Simulation summary

Ti4TaN4 in I4/m, element: N
functional: r²SCAN
computed bandgap of the N-filled structure: 0.00 eV